DFT results

At the r2SCAN meta-GGA level, an As dangling bond (backed by one As, one Ga and one In) with added F near the interface of Al2O3 on As-terminated In0.5Ga0.5As(001) (d = 0.9 Å into In0.5Ga0.5As, interface 1: upper As-term. In0.5Ga0.5As(001)/Al2O3) (remark: one site in one model; a lower structure may be missing; the passivant doesn't stay bonded at the defect; the defect moves or rebonds away from this site; the same calculation in HSE06 missed its lab check) shows a transition level above valence band of In0.5Ga0.5As (-1/-2) of 0.13 eV.